Calculated properties

r²SCAN+SOC predicts that C4H11N2O6P (P2_1) has a valence-band spin splitting Δ_v of 0.00 meV and an energy separation of the spin-split conduction bands of 0.00 meV.
r²SCAN+rVV10 shifted to the HSE06 gap gives C7H6ClNO3S (P2_1/c) a refractive index for 589 nm light polarised at an angle of 53° to the a-axis of 1.75, a real part of the refractive index for E ∥ b at 589 nm of 1.92 and a refractive index n for 589 nm light polarised at 26° to the c axis of 2.04.
r²SCAN+rVV10 gives Sc2ZrTe4 (C2/m) a modulus of rigidity (G) of 33.1 GPa, a modulus of elasticity in tension of 82.7 GPa, a Poisson's ratio of 0.25, a volumetric mass density of 5.82 g/cm^3, a bulk modulus of 54.5 GPa and an A_U of 0.54.
DFT (r2SCAN) predicts that LuAl3C3 (P6_3/mmc) has a bulk modulus B_0 of 173 GPa.
r²SCAN+rVV10 gives Rb2TcBr5F (I4mm) an energy above the convex hull of 39 meV atom⁻¹, a cohesive energy of the solid of 3.38 eV per atom and a volumetric mass density of 4.21 g/cm^3.
DFT (r2SCAN) predicts that Ti4CuZn (P4/mmm) has a color coordinate L* of 81, a CIELAB a* of -2, a CIELAB b* of 4 and a colour coordinate C* (CIELAB) of 4.
DFT (r2SCAN) gives La2Rh3PtAs4 (P-4m2) a mean atoms-in-molecules (AIM) charge on La of 1.61 e, a mean atoms-in-molecules (AIM) charge on Rh of -0.47 e, a mean atoms-in-molecules (AIM) charge on Pt of -0.70 e and a mean atoms-in-molecules (AIM) charge on As of -0.27 e.
r²SCAN+U gives Rb4PuF10 (C2/m) a mean atomic volume of 19.7 Å^3/atom.
r²SCAN+rVV10 predicts that CsBaSb (P63/mmc) has a theoretical min. direct gap (incl. SOC) of 0.92 eV.
DFT (r2SCAN) predicts that HfPdIn (P-62c) has a Hf 5d partial density of states at the Fermi level per eV per Hf atom of 0.66, a Pd 4d partial density of states at the Fermi level per eV per Pd atom of 0.13, an In 5s partial density of states at the Fermi level per eV per In atom of 0.019 and an In 5p partial density of states at the Fermi level per eV per In atom of 0.16.
DFT (r2SCAN) predicts that CaLa2SnO6 (R3) has an electron mass m* in the basal (ab) plane of 0.92 m0 and an electron effective mass along c of 0.59 m0.
DFT (r2SCAN) predicts that BaPd2Ag (R-3m) has a color coordinate L* of 71, a CIELAB a* of 5, a CIELAB b* of -1 and a colour coordinate C* (CIELAB) of 5.
DFT (r2SCAN) predicts that FrCu2F6 (I4_1/amd) has a per-atom electron population of the occupied Cu(3d) states of 8.9, an E_F-referenced center of mass of the occupied Cu 3d partial DOS of -3.77 eV, a per-atom electron population of the occupied F(2p) states of 5.7 and an E_F-referenced center of mass of the occupied F 2p partial DOS of -4.24 eV.
r²SCAN+rVV10 predicts that Rb2EuMgSb2 (P-4m2) has an effective mass of electrons of 0.32 m0.
r²SCAN+U gives BaCu2CdF8 (I422) a per-atom electron population of the occupied F(2p) states of 5.8 and a mean energy of the filled fluorine 2p states measured from the valence band edge of -2.10 eV.
r²SCAN+U+rVV10 predicts that SrMnInCl5 (C2/c) has a Bader volume averaged over Sr sites of 18.8 Å^3, a Bader volume averaged over Mn sites of 14.3 Å^3, a Bader volume averaged over In sites of 33.2 Å^3 and a Bader volume averaged over Cl sites of 36.0 Å^3.